Calculated properties

compound; symmetry; case; theory; remark; result
Rb2MnHgCl6(100) surface; Fm-3m, #225; 10.8 Å thick film; HSE06; not the ground state; highest spin magnetic moment among all atomic sites 4.586 Bohr magnetons
Mn6Co6WGe5; Cm; close pair; SevenNet-0 (machine-learned potential); -; defect–defect interaction energy (negative if attractive) -0.741 eV